Computed values

crystal, symmetry, method, remark, result
In3Ga3SbAs5, Pmm2, PET-OMAD-S (machine-learned potential), without LO-TO splitting, highest zone-center phonon frequency 235 cm-1
CuPdEu2P2, P-6m2, r²SCAN, -, bulk modulus 84 GPa
SnCoZn2, P6_3/mmc, GGA-PBEsol, -, volume 15.3 Å³/atom
In3NO3, R-3m, GGA-PBEsol, -, lowest optical phonon at the zone centre (negative if imaginary) 69.52 cm⁻¹; mean lattice thermal conductivity at 300 K 18.08 W/(m K); lattice thermal conductivity across the c axis at 300 K 17.34 W/(m K); lattice thermal conductivity along the c axis at 300 K 19.56 W/(m K); mean lattice thermal conductivity at 300 K with a single isotope of each element 18.10 W/(m K)